ordered Mg<sub>0.25</sub>Cd<sub>0.5</sub>Zn<sub>0.25</sub>Se in P1, No. 1, substitutional bismuth on the cadmium site (site 2 of 2), 1 in 8
functional: HSE06
computed widest DOS gap near the Fermi level E<sub>F</sub>: 1.602 eV
computed HOMO-LUMO gap: 0.279 eV
largest on-site spin moment: 0.445 μ_B

Hg<sub>2</sub>MgSTe<sub>2</sub>(100) slab in Imm2, No. 44, 8.9 Å film
functional: HSE06
IP: 5.8 eV

LaAuSn in P63mc, under +1.2% of biaxial strain in the (0001) plane
functional: PBEsol
average DOS within approximately ±0.4 eV of the Fermi level: 0.213 states/eV per atom

InGaAl₂P₃N in Pm, No. 6
functional: MACE-MPA-0 (machine-learned potential)
ΔH<sub>f</sub>: -0.4 eV atom⁻¹